Simulation summary

compound; space group; case; functional; remark; result; experiment
OsHfAs (10-10) surface; P-62m; 11.3 Å thick film; PBEsol; -; "slab thickness between the outermost nuclei 9.939 Å; minimum interatomic distance 2.442 Å"; -
AlSc₄YN₆; P2/m; neutral V_Sc defect (site 2 of 2), 24-atom supercell, elemental reference states; PBEsol; -; formation energy E_f 9.03 eV; -
Pd₆BaSb₄; P-6m2; Cd_Sb defect (9-fold site), 1/12 substitution; MACE-MPA-0 (machine-learned potential); -; ΔE_sub 0.51 eV; -
FePdOTe (100) surface; P4/nmm; 5.8 Å thick film; HISS; -; magnetic moment 0.87 Bohr magnetons per atom; -
Ag₈Cr; I4/mmm; neutral V_Ag defect (next to 11 Ag and 1 Cr), periodic cell with 27 atoms; r²SCAN; -; "avg. 1NN radial relaxation around the defect (+ outward, − inward) -0.030 Å; maximum host-atom displacement 0.038 Å"; -
AlGa₂AsSe₃ (010) surface; Cm; 3.9 Å thick film; MGGAC; -; valence band maximum below the vacuum level 6.66 eV; -
Sn₃In₃Ag₂; C222; -; r²SCAN; -; "density ρ 7.891 g/cm^3; mean distance to the closest neighbouring atom 3.174 Å; mean bond length at the In site for 12-fold coordination 3.238 Å"; -
Al₄GaN₅; I-4; -; PBEsol; without LO-TO splitting; highest Γ-point phonon frequency 721 cm^-1; -
TaPt2Ni; Pmmn; -; PET-OMat-S (machine-learned potential); without LO-TO splitting; highest Γ-point phonon frequency 208 cm^-1; -
Ni₂CeSi₂ (100) surface; I4/mmm; 4.0 Å thick film; HSE06; -; calculated energy gap 0.00 eV; bulk Ni2CeSi2 (I4/mmm): band gap = 0 eV (a metal, no gap)
Ta₄HfSi₃ (101) surface; I4/mcm; 6.8 Å thick film; r²SCAN; -; E_vac − E_F 3.97 eV; -
CoTiGe₂; P4/nmm; neutral V_Ge defect (4-fold site), periodic cell with 32 atoms; HSE06; -; D(E) averaged from about 0.4 eV below to about 0.4 eV above E_F 0.385 states/eV per atom; -